Simulation summary

We ran PBE on N substituting for O in wurtzite ZnO [P63mc] (12.5% N) (remark: doubtful: the moment doesn't fit the electron count, so bands are partly filled on this k-mesh) and found that its total spin magnetic moment of the cell is 0.846 Bohr magnetons and its largest single-site spin moment (m<sub>max</sub>) is 0.425 Bohr magnetons.
When V substituting for Ti (site 2 of 2) in HfZrTi2N4 [I-4m2] (1 in 8) is calculated with PBE, the electronic DOS in a window of about ±0.4 eV centered on the Fermi energy is 0.424 states/eV per atom and the spin polarization ratio near the Fermi energy is 3.71 %.
We ran MACE-MPA-0+D3(BJ) (machine-learned potential) on a neutral Li self-interstitial in LiHS [Ama2, No. 40] (relative to the pure elements, supercell of 48 atoms) (remark: doubtful: it relaxed to a cell whose proportions differ from the given one's by over 8%) and found that its ΔE<sub>f</sub> is -1.25 eV.
We ran optB86b-vdW on a sheet of BiInSe2Te [R3m] (1 layer) and found that its cleavage energy is 0.36 J m⁻².
We ran PBE on a neutral Sr vacancy defect in BaSrMgWO<sub>6</sub> [F-43m, No. 216] (40-atom simulation cell) and found that its average nearest-neighbor outward relaxation at the defect site is 0.095 Å and its largest displacement of a host atom is 0.096 Å.
When a neutral B-on-P antisite (site 2 of 2) in B3N2P [Cm] (36-atom cell, from the pure elements) is calculated with PBE, the ΔE<sub>f</sub> is -0.06 eV.
We ran r2SCAN on B on the C site in Fe<sub>3</sub>C [Pnma, No. 62] (x_B = 25%) and found that its electronic DOS in a window of about ±0.4 eV centered on the Fermi energy is 0.546 states/eV per atom, its spin polarization ratio near the Fermi energy is -40.35 %, its total spin magnetic moment of the cell is 28.11 Bohr magnetons and its largest single-site spin moment (m<sub>max</sub>) is 2.637 Bohr magnetons.
We ran PBEsol on the (110) surface of WGeSi [I4mm] (9.2 Å film) and found that its workfunction is 4.47 eV.
We ran r2SCAN on Zr<sub>2</sub>CSn MAX phase and found that its electronic DOS in a window of about ±0.4 eV centered on the Fermi energy is 0.374 states/eV per atom.
When Sn substituting for As (next to 1 Ga and 3 In) in InGaAs2 [P3m1] (1 in 18) is calculated with PBE (remark: doubtful), the total spin magnetic moment of the cell is 0.500 Bohr magnetons and the largest single-site spin moment (m<sub>max</sub>) is 0.057 Bohr magnetons.
We ran PET-OMat-S (machine-learned potential) on YSc2InN4 [R-3m] and found that its polycrystalline shear modulus in the Voigt-Reuss-Hill approximation is 105.4 GPa, its E<sub>VRH</sub> is 262.8 GPa, its elastic stiffness constant C<sub>11</sub> is 337.2 GPa, its elastic stiffness constant C<sub>12</sub> is 103.4 GPa, its elastic stiffness constant C<sub>13</sub> is 86.25 GPa and its elastic stiffness constant C<sub>33</sub> is 331.1 GPa.
We ran LDA (VWN) on LiHg<sub>3</sub>(0001) [P6<sub>3</sub>/mmc, No. 194] (9.6 Å thick) (remark: doubtful: it includes the strain energy of another functional's geometry) and found that its surface energy is 0.68 J m⁻².
We ran LDA on a (100)-oriented surface of TiO<sub>2</sub>(B) [C2/m, No. 12] (11.6 Å thick) (remark: doubtful: the cell's symmetry or starting geometry may have kept it from a lower structure) and found that its ionization potential is 6.42 eV. Measurements on TiO2 (phase not stated) find an ionisation energy of 7.3 eV.
When Y<sub>2</sub>Sc<sub>3</sub>In<sub>3</sub>N<sub>8</sub> [Cmm2, No. 35] is calculated with PBE, the bulk modulus is 168 GPa.
We ran PBEsol on Al substituting for Si in SnGe3Si2N8 [Imm2] (1 in 4) (remark: doubtful) and found that its total spin magnetic moment of the cell is 0.331 Bohr magnetons and its largest single-site spin moment (m<sub>max</sub>) is 0.031 Bohr magnetons.
We ran PBE on alpha′-Ag<sub>3</sub>In(111) (7.3 Å thick) and found that its calculated bandgap is 0.00 eV.